First-principles data

Compound & Case & Method & Remark & Result \\
\hline
gaseous Co(CO)(NO)(SMe2) & name: carbonyl(dimethyl sulfide)(nitrosyl)cobalt & ωB97M-V//ωB97X-D3(BJ) & not checked against measurements; spin-contaminated & VIE 6.80 eV; adiabatic IP 6.48 eV; adiabatic EA 0.54 eV \\
clean Mo(110) surface & reaction Ru(EtCp)2 → C14H17Ru* + H* (by C-H scission; Ru(EtCp)2 = bis(ethylcyclopentadienyl)ruthenium) at a full inhibitor layer of butanethiol (bound by BuSH → C4H9S* + ½ H2; 5.9 per nm²), 1.54 nm² supercell & optB88-vdW//r2SCAN+rVV10 & not checked against measurements; from a constrained structure, not a true saddle; the inhibitors move aside, over an unknown barrier & ΔE‡ relative to the separated reactants 4.26 eV; activation barrier from the adsorbed state 4.91 eV; shift of the transition-state energy by the inhibitor, inhibited less uninhibited surface, each at its best site 6.74 eV \\
Co(PF3)2 on Co/Si-terminated CoSi(100) & - & rev-vdW-DF2 & a bond is so stretched that an adsorbate may be little more than its pieces; some starts fell apart, so it may be short-lived & smallest bond length between Co of the adsorbate and Si of the surface 2.17 Å; shortest bond from adsorbate Co to surface Co 2.54 Å; smallest bond length between P of the adsorbate and Co of the surface 2.04 Å; Co-P bond length of the adsorbed species 2.73 Å; d_max(F-P) within the adsorbate 1.64 Å \\
clean W(110) surface & bis(tert-butylimido)bis(dimethylamido)molybdenum adsorbed on a full inhibitor layer of acetic acid (bound by AcOH → C2H3O2* + ½ H2; 7.4 per nm²), less one molecule per cell,, 1.48 nm² supercell & optB88-vdW//r2SCAN+rVV10 & not checked against measurements & E_ads of the molecule (negative = bound) -0.82 eV \\
polar orthorhombic ZrO2 (space group Pca2₁) & coherent with the (111) plane of the polar phase at +1% biaxial strain, in its own most stable orientation & HSE06 on r2SCAN+rVV10 geometries & not checked against measurements & energy referenced to the polar Pca21 film 0.0 meV per formula unit \\
AlN(0001) with NH2 on three of every four top Al atoms and NH3 on the fourth, with adsorbed SiF4 & undissociated, 1.00 molecules/nm² & r2SCAN+rVV10 & not checked against measurements; the slab has an unscreened polarization field & adsorption energy E_ads (negative = exothermic) -0.35 eV \\
wurtzite GaN with Sc on 29.2% of the cation sites & stress-free, one quasi-random Ga34Sc14N48 cell, single domain & DFT-PBEsol & the same calculation in r2SCAN+rVV10 missed its lab check & piezoelectric coefficient d33 10.4 pm/V; piezoelectric coefficient d31 -4.2 pm/V; piezoelectric coefficient d15 -3.6 pm/V; effective d33,f of a film clamped by its substrate, along c 6.31 pm/V \\
isolated neutral S–S diatomic system & lowest-energy state found, zero impact parameter, as a function of c.m. collision energy & scalar-relativistic LDA & not checked against measurements & minimum interatomic separation R_min in a collision at 1000 eV 0.4275 Å; minimum interatomic separation R_min in a collision at 3000 eV 0.2631 Å \\
electron-impact ion-pair formation from gas-phase SnClBr2 giving SnBr2⁺ and Cl⁻ & - & CCSD(T)//ωB97X-D3(BJ) & not checked against measurements & thermochemical threshold at 0 K 7.88 eV \\
a-In–Ga–Zn–O with cation ratio In:Ga:Zn = 5:1:6 & O atom (bonded to 1 In, 1 Ga and 1 Zn; 2.96 Å from the defect) at an O vacancy holding one H (charge +1; as H on metal; the missing O was bonded to 1 In, 1 Ga and 1 Zn; nearest metals Ga at 1.8 Å, In at 2.0 Å, Zn at 2.8 Å, In at 3.4 Å and Zn at 3.7 Å) & DFT-r2SCAN & such values missed their lab check; a learned potential made the glass & ¹⁷O QCC (C_Q) 3.91 MHz; quadrupolar asymmetry 0.45 \\
layer of Br adatoms on the N-terminated ε-TaN(10-11) surface & surface cell area 1.12 nm² & optB88-vdW//rev-vdW-DF2 & not checked against measurements & average formation energy per adsorbed species at 7.1 per square nanometre, relative to Br2 in the gas phase -2.41 eV; average formation energy per adsorbed species at 8.0 per square nanometre, relative to Br2 in the gas phase -2.16 eV \\
a-Si4O5N2 & reaction Si-N + H2O → Si-OH + H-N of one molecule with one Si-N bond, single representative site, d(Si–N) = 1.76 Å, attacked Si coordination: 3 O + 1 N, leaving N coordination: 3 Si, ∠Si–N–Si = 111° and 119° to the breaking bond & rev-vdW-DF2 on r2SCAN+rVV10 geometries & the same calculation in r2SCAN+rVV10 missed its lab check on reaction energies; a learned potential made the glass & Δ_rE relative to the infinitely separated molecule and glass, negative if exoergic 0.56 eV \\
amorphous SiO2 with 4.1 OH/nm² & reaction O-H* + O-HfI3* → (O)2HfI2* + HI (later ligand exchange; following O-H* + HfI4 → O-HfI3* + HI; the grafted Hf is bonded to one O and one OH of the surface), 1.45 nm² surface cell & r2SCAN+rVV10 & one patch of a glass that a learned potential made & zero-point correction to the activation barrier -0.19 eV; ZPE correction to the reaction energy, with separated products as the final state -0.18 eV \\
dissociation step Mo(NH3)(CO)5(ad) → Mo(NH3)(CO)4(ad) + CO(ad) on β-Mo2N(001) with mixed Mo/N termination & - & RPBE//rev-vdW-DF2 & an earlier saddle may be higher; the saddle is mainly another motion than the bond's breaking & activation barrier relative to the adsorbed reactant 0.36 eV \\
aqueous oxidation of the Si-H bond of Si(OSiH3)3-H (a cluster model of silicon's native oxide) by ClO⁻ & stepwise oxidation mechanism, 3 additional explicit waters, etchant concentration 1 mol/L & ωB97M-V/SMD//B3LYP-D4 & this method missed its lab check & Gibbs free energy barrier at 25 °C (largest rise from the reactants or any preceding minimum) 70.8 kJ/mol; log10 of the pseudo-first-order Eyring rate constant per bond in s⁻¹ at 25 °C and 1 mol/L etchant 0.4; log k_2 (Eyring, per bond, k_2 in M⁻¹ s⁻¹, 25 °C, infinite dilution) 0.4 \\
free pair of neutral vanadium and xenon atoms & lowest-energy state found, zero impact parameter, as a function of c.m. collision energy & scalar-relativistic LDA & not checked against measurements & minimum interatomic separation R_min in a collision at 1 eV 2.176 Å; minimum interatomic separation R_min in a collision at 3 eV 1.988 Å; minimum interatomic separation R_min in a collision at 10 eV 1.725 Å; minimum interatomic separation R_min in a collision at 30 eV 1.450 Å; minimum interatomic separation R_min in a collision at 100 eV 1.139 Å; minimum interatomic separation R_min in a collision at 300 eV 0.871 Å \\
hcp Ru(0001)/CsCl-type NiAl(110) interface & ordered bottom → top, 11:6 lateral supercell, strained ≤1.7%, close-packed directions in parallel & r2SCAN + Landauer transport & this method missed its lab check on sharp joins of pure metals; an idealized interface & ASR (area-specific resistance) 1.31 fΩ m²; average probability that an electron coming from the lower Ru is reflected 71.7 %; ⟨R⟩ from the top NiAl side 53.7 %; Landauer G/A 0.4788 ×10¹⁵ S/m² \\
amorphous Ga-Zn-O with Ga:Zn = 5:1 & Ga atom (neighbours O at 1.81, 1.82, 1.87 and 1.89 Å; nearest metal Ga at 3.02 Å; 5.18 Å from the defect) at an O vacancy holding one H (charge 0; as H on metal; the missing O was bonded to 3 Ga; nearest metals Ga at 1.8 Å, Ga at 1.9 Å, Ga at 2.8 Å, Ga at 2.9 Å and Zn at 3.4 Å) & HSE06 on r2SCAN geometries & a learned potential made the glass; the structure isn't a minimum in HSE06; this form is never the stable one in HSE06 & s-orbital spin population in the atom's PAW sphere 0.002 electrons; p-orbital spin population in the atom's PAW sphere 0.003 electrons; local d spin magnetization in the PAW sphere 0.001 electrons \\
gaseous NH2F & name: fluoroamine & CCSD(T)//ωB97X-D3(BJ) & - & VIE 11.51 eV \\
a-In–Ga–Zn–O with cation ratio In:Ga:Zn = 1:3:6 & Zn atom (bonded to 4 O; 3.14 Å from the defect) at an O vacancy (charge +2; the missing O was bonded to 1 Ga and 3 Zn; nearest metals Zn at 2.1 Å, Ga at 2.3 Å, Zn at 2.5 Å, Zn at 2.6 Å and Zn at 3.1 Å) & DFT-r2SCAN & such values missed their lab check; a learned potential made the glass; includes a lasting rearrangement of the glass; the sign means little, as η is near 1 & C_Q (e²qQ/h) of ⁶⁷Zn 16.5 MHz; quadrupolar asymmetry 0.91 \\
amorphous In-Zn-O with In:Zn = 1:1 & O atom (neighbours Zn at 1.92 Å (which has 4 O), Zn at 2.02 Å (4 O), In at 2.13 Å (6 O), Zn at 2.45 Å (5 O); 2.28 Å from the defect) at an O vacancy (charge 0; the missing O was bonded to 1 In and 3 Zn; nearest metals In at 1.5 Å, Zn at 1.7 Å, Zn at 2.4 Å, Zn at 2.4 Å and In at 3.4 Å) & HSE06 on r2SCAN geometries & such values missed their lab check; a learned potential made the glass; the sign means little, as η is near 1 & ¹⁷O QCC (C_Q) 2.90 MHz; quadrupolar asymmetry 0.90 \\
gas-phase ion-pair process e⁻ + TeO2(OH) → TeO2⁺ + OH⁻ + e⁻ & - & B2GP-PLYP-D3(BJ)//ωB97X-D3(BJ) & not checked against measurements & thermochemical threshold at 0 K 10.43 eV \\
polar orthorhombic (Pca21) HfO2 with uncompensated vacancies on 3.12% of the O sites & clamped to the polar phase's (001) plane at 0% biaxial strain, in its own lowest orientation, Hf32O62 cell & r2SCAN+rVV10 & not checked against measurements & shortest edge length of the pseudo-cubic unit cell 5.015 Å; second-longest pseudocubic lattice parameter 5.025 Å; largest of the three pseudocubic cell lengths 5.230 Å \\
gas-phase reaction W(CO)3 → W(CO)2 + CO & - & ωB97M(2)//PBE0-D3(BJ) & this method missed its lab check & enthalpy of bond dissociation at 298 K 273.1 kJ/mol \\